Task: estimate the r2SCANh result for CsSnBi (space group C2221).
Answer: V/N 43.7 Å³ per atom

Experiment gives ZnS (F-43m) a band gap of 3.6 eV (sphalerite).
Q: What does mBJ give for zinc-blende ZnS (space group F-43m, No. 216)?
A: The theoretical E_g (mBJ) is 3.59 eV.

Task: estimate the r2SCAN+rVV10 result for TmCuZnS3 (space group R3m, No. 160).
Answer: density 5.64 g/cc and energy above the convex hull of competing phases 9 meV atom⁻¹

Q: What does r²SCAN give for Y4Sn2Se5 (space group Immm, No. 71) (wavelength: 555, thickness: 200)?
A: The lowest plasma energy E_p over electric-field directions is 0.12 eV, the intermediate-to-maximum principal plasma frequency ratio is 0.84, the R at 555 nm is 27 %, the Q_LSP (−ε′/ε″) at 555 nm is 0.00, the color coordinate L* is 60 and the color coordinate a* is 3.

Q: What does r²SCAN give for LiZrSe2 (space group I41/amd)?
A: The compression modulus is 72 GPa.

Q: What does r²SCAN give for CuAl4Sb3Te2 (space group I-4m2, No. 119) (temperature: 300)?
A: The lattice thermal conductivity along the most conductive direction at room temperature (BTE, r2SCAN) is 18.24 W/(m·K), the direction-averaged phonon thermal conductivity of the isotopically pure crystal at room temperature from the Boltzmann transport equation with r2SCAN is 15.79 W/(m·K), the four-phonon scattering fraction for heat-carrying modes at room temperature from the Boltzmann transport equation with r2SCAN is 18.7 %, the phonon mean free path at 50% cumulative lattice thermal conductivity at room temperature (BTE, r2SCAN) is 115.5 nm, the lattice contribution to the thermal conductivity along a at room temperature (Boltzmann transport, r2SCAN functional) is 18.24 W/(m·K) and the κ_L along b at room temperature (r2SCAN, phonon BTE) is 18.24 W/(m·K).

Q: What does r2SCAN+rVV10 give for In2GaO4 (space group Fd-3m, No. 227)?
A: The density is 6.70 g/cc, the energy above the convex hull of competing phases is 213 meV atom⁻¹, the cohesive energy per atom is 4.51 eV per atom and the DOS at the Fermi level is 0.19 per eV per atom.

Task: estimate the Boltzmann equation in the hybrid HSE06 result for Gd2Ti2O7 (space group Fd-3m, No. 227) (temperature: 300).
Answer: average fractional linewidth Γ/ω at room temperature from the HSE06 phonon BTE 26.88 %